First-principles data

| Formula | Symmetry | Case | Theory | Remark | Result |
|---|---|---|---|---|---|
| Y2MnIr4As3 | No. 115 | - | DFT-r2SCAN | not the ground state; doubtful | enthalpy of formation -0.81 eV per atom |
| RuPt4NiSi4 | No. 38 | +1% uniaxial strain parallel to [100] | PET-OMat-S (machine-learned potential) | - | strain energy Es 0.939 meV atom⁻¹; uniaxial stress (tension positive) 2.056 GPa |
| Al3GaGe4Se4 | Pm | - | DD-r²SCANH | - | calculated band gap 1.56 eV |
| FeNi9Cu2 | No. 123 | +1.2% uniaxial strain parallel to [001] | mTASK | - | density of states within about 0.4 eV of the Fermi energy 0.865 states/eV per atom; spin polarisation in the vicinity of the Fermi level -69.07 %; highest spin moment of any atom 3.320 Bohr magnetons |